Computed values

Formula; System; Theory; Remark; Result
Si(001)/Si₄O₅N₂ system; Si dangling bond (backed by three Si, a centre of the Pb family) with N in place of the Si near the interface, 0.9 Å from interface 1 on the Si side; HISS; "one site in one model; not checked against measurements"; passivation reaction energy (negative if exothermic) exchanging atoms with N2 molecules and Si (Fermi level at mid-gap of Si) -1.16 eV
a Si dangling bond (backed by three C) with N in place of the Si near the interface of SiO2 on the polar faces of 4H-SiC; 0.8 Å into the 4H-SiC from interface 1, the Si face, (0001), of 4H-SiC against SiO2; r2SCAN meta-GGA; "one site in one model; not checked against measurements"; passivation reaction energy (negative if exothermic) exchanging atoms with N2 molecules and Si (Fermi level at mid-gap of 4H-SiC) 2.99 eV